## MoB (I41/amd)
PBEsol + Boltzmann transport results
remark: the same calculation in r2SCAN missed its lab check
λ_a at 295 K, electron mean free path from (ρλ)_a/ρ_ph,a: 7.75 nm
c-axis electron mean free path at 295 K, ρλ/ρ_ph: 8.66 nm
current-weighted electron MFP along a at 295 K: 8.38 nm
current-weighted electron mean free path along the c axis at 295 K: 9.12 nm